compound; symmetry; system; functional; remark; result
FeCoNi; P2/m; (001) surface, 18.2 Å film; vdW-DF; -; electron work function 4.7 eV
Al4P3As; Cm; (010) surface, 9.8 Å film; PW91; -; IP 5.5 eV
In3PAsSb; P3m1; (11-20) surface, 8.7 Å film; HSE06; -; IP 5.2 eV
Ge3C; P3m1; -; PBE; doubtful: it includes the strain energy of another functional's geometry; formation energy per atom 0.6 eV atom⁻¹